Computed values

Formula & Space group & Case & Method & Remark & in-plane (⊥ c) lattice thermal conductivity at 300 K [W m-1 K-1] & κ$_L$ ∥ c at 300 K [W m-1 K-1] \\
\hline
4H-silicon carbide & No. 186 & $\mathrm{Ga_{C}}$ defect, 4H polytype, hexagonal (h) C site, neutral, 1 unpaired electron, 1e20 defects/cm³ & HSE06 (partly with r2SCAN force constants) + T-matrix and Boltzmann transport & the same calculation in r2SCAN missed its lab check; leaves out scattering by the defect's spin or reorientation; rough, as its electronic state depends on the k-points & 119 & 122 \\